First-principles data

CsCaHfNbO₆ (F4̄3m, #216) by revPBE (remark: doubtful) => hole mass (harmonic mean over directions) 1.539 m_e
calcite-type MnCO₃, -1.5% biaxial strain in the (10-10) plane by LDA+U (remark: doubtful) => hole mass (harmonic mean over directions) 2.207 m_e
Y₃CF₅ (P6̄2m, #189), at 4 GPa by GLLB-SC => hole mass (harmonic mean over directions) 0.787 m_e
Mg₃PbO₄ (I4mm, #107) by rev-vdW-DF2 => hole mass (harmonic mean over directions) 1.816 m_e
YLuSi2O7 (C2) by GGA-PBEsol => hole mass (harmonic mean over directions) 2.529 m_e
O3-NaCoO₂, +3% uniaxial strain along [1-100] by DFT-LDA (remark: doubtful) => hole mass (harmonic mean over directions) 4.433 m_e
monoclinic AlNbO₄, +0.5% uniaxial strain along [001] by GGA-PBE (remark: doubtful) => hole mass (harmonic mean over directions) 2.931 m_e
La2YAlO6 (P4/mmm) by DFT-LDA (remark: doubtful) => hole mass (harmonic mean over directions) 0.686 m_e
Cd3Zn2S5 (R3m), +2% uniaxial strain along [11-20] by GGA-PBE => hole mass (harmonic mean over directions) 0.366 m_e, energy relative to the unstrained cell 1.499 meV/atom, uniaxial stress, positive in tension 1.117 GPa
SbGaAlN3 (Cc) by GGA-PBEsol => hole mass (harmonic mean over directions) 1.127 m_e
Ag₄NBr (P4̄3m, #215) by GGA-PBEsol (remark: doubtful) => hole mass (harmonic mean over directions) 0.960 m_e
SiO₂ (Fddd, #70), +0.5% uniaxial strain along [100] by GGA-PBEsol => hole mass (harmonic mean over directions) 2.286 m_e, energy relative to the unstrained cell 0.102 meV/atom, uniaxial stress, positive in tension 0.616 GPa
Al₆AsSb₅ (Cm, #8) by SCAN => hole mass (harmonic mean over directions) 0.206 m_e
4H-SiC (P63mc), -2.4% biaxial strain in the (0001) plane by GGA-PBE => hole mass (harmonic mean over directions) 0.739 m_e; vs experimental value: unstrained SiC (4H, P63mc): hole mass = 1 m_e (density-of-states)
Bi₆SSe₄Te₄, two-dimensional crystal by DFT-LDA => hole mass (harmonic mean over directions) 0.672 m_e
WSeTe (P6̄m2, #187), +3% biaxial strain in the (0001) plane by GLLB-SC (remark: doubtful) => hole mass (harmonic mean over directions) 0.543 m_e
Ca₂BiH (P6̄m2, #187), at 6 GPa by GGA-PBEsol => hole mass (harmonic mean over directions) 0.871 m_e
YTaO₄ (I4̄m2, #119) by vdW-DF2 => hole mass (harmonic mean over directions) 2.901 m_e
ScInO₃ (R32, #155), +3% biaxial strain in the (0001) plane by mBJ => hole mass (harmonic mean over directions) 2.843 m_e
ordered Ga₀.₂₅Al₀.₇₅As (Cc, #9) by TPSS => hole mass (harmonic mean over directions) 0.214 m_e
CaCdCo₄O₈ (F4̄3m, #216) by GGA-PBEsol (remark: doubtful) => hole mass (harmonic mean over directions) 5.100 m_e
GaNbO₄ (Pmc2₁, #26) by GGA-PBEsol => hole mass (harmonic mean over directions) 3.685 m_e, shear modulus (Hill average) 19.48 GPa, Young's modulus (Hill average) 47.15 GPa
ordered CdS₀.₃₇₅Se₀.₆₂₅ (C2/m, #12) by mBJ (remark: doubtful) => hole mass (harmonic mean over directions) 0.436 m_e
ordered Mg₀.₅Zn₀.₅Se (R3m, #160) by DFT-LDA => hole mass (harmonic mean over directions) 0.293 m_e